First-principles data

Task: estimate the HSE06 result for interstitial O next to interstitial O in 4H-SiC (space group P63mc) (remark: O_i–O_i(+2) can rearrange into a lower defect).
Answer: complex binding energy for (O_i–O_i)^+2 formed from O_i^+1 + O_i^+1 (energy released on pairing) 1.46 eV